* cubic ThSc3As4 in #221, neutral Th monovacancy (V_Th), 32 atoms per supercell, pure elements as reference: GGA-PBEsol formation energy 4.05 eV
* kesterite-type Cu2ZnSnS4, Zn-site Hg (Hg_Zn), on 1 of 4 sublattice sites: MACE-MPA-0 (machine-learned potential) substitution energy E_sub 1.44 eV
* orthorhombic In3AlGa2P2As4 in #21: r²SCAN (remark: doubtful: it includes the strain energy of another functional's geometry) E_form -0.44 eV/atom
* trigonal Ga2AlP2Sb in #156, neutral Sb-on-Al antisite (Sb_Al), 24-atom supercell: PBE+D3(BJ) computed E_LUMO − E_HOMO 0.000 eV
* monoclinic Ta2MoReS8 in #8, two-dimensional (2D) nanosheet, layer number N = 1: PBE+D3(BJ) electron work function 5.43 eV
* tetragonal Ni2B in #140, (101) slab, 8.1 Å thin film: GGA-PBE electronic density of states near the Fermi level (within about 0.2 eV) 0.635 states/eV per atom
* NbCoNiSi2 in I-4m2: GGA-PBE net spin moment 0.08 Bohr magnetons per atom
* rhombohedral InAlPSb in #160, (11-20) slab, 10.5 Å thin film: SevenNet-l3i5 (machine-learned potential) surface energy 0.28 J/m²
* Mg2SiGeO6 in R3: rigid-ion Morse (force field) volume 9.6 Å³ per atom
* cubic Ba2ZrSnO6 in #225: r²SCAN volume 14.5 Å³ per atom
* trigonal ordered In0.75Al0.25N in #156, neutral In monovacancy (V_In) (site 1 of 3), 32-atom supercell: PW91 (remark: doubtful: the moment doesn't fit the electron count, so bands are partly filled on this k-mesh) total spin magnetic moment of the cell 2.856 μB, largest single-site spin moment (m_max) 0.451 μB
* tetragonal LaZn2InAs in #129, (100) slab, 7.1 Å thin film: GGA-PBE electron work function 3.92 eV